At the r2SCAN+rVV10 level, a free-standing (011) slab of polar orthorhombic (Pca21) Hf0.5Zr0.5O2 with 8 cation layers (polar axis c, Hf and Zr in alternate planes, at +1.5% biaxial strain, with 1 × (OH⁻ added on the positive face and H⁺ added on the negative face) per 39 Å² cell) (remark: the same calculation in HSE06 missed its lab check; sensitive to the arrangement of H; the k-mesh can miss a band edge) shows an ionisation energy I from bulk Ev at the surface with positive bound charge of 7.38 eV and an E_vac − E_VBM(bulk) at the negative polar surface of 5.93 eV.

At the r2SCAN+rVV10 level, a free-standing (-101) slab of monoclinic (P21/c) HfO2 with 8 cation layers (with 3 × (O replaced by NH) on each face per 35 Å² cell) (remark: not checked against measurements; sensitive to the arrangement of H; the k-mesh can miss a band edge) shows an E_vac − E_VBM averaged over both surfaces of 4.74 eV, a mean electron affinity of the two faces of 0.80 eV and a computed band-gap energy (counting any surface states) of 3.94 eV.

According to one-shot HSE06 on r2SCAN+rVV10 orbitals and geometries, a free-standing (011) slab of polar orthorhombic (Pca21) ZrO2 with 8 cation layers (polar axis c, 1×2 cell, with 1 × (F⁻ added on the positive face and O replaced by F on the negative face) per 76 Å² cell) (remark: this method missed its lab check; it may have no barrier to the lower form; only metastable; the k-mesh can miss a band edge) has an ionisation energy I from bulk Ev at the surface with positive bound charge of 8.35 eV and an E_vac − E_VBM(bulk) at the negative polar surface of 8.16 eV.